| Crystal | Space group | Case | Theory | DOS near E_F (about ±0.2 eV) [states/eV per atom] | Strain-induced change in total energy [meV atom⁻¹] | Average of the two in-plane principal stresses (tension taken as positive) [GPa] |
|---|---|---|---|---|---|---|
| Ca2BiSb2 | Immm | +2.4% biaxial strain in the (100) plane, other dimensions held | rMS-RPBEl | 0.437 | 9.394 | 1.909 |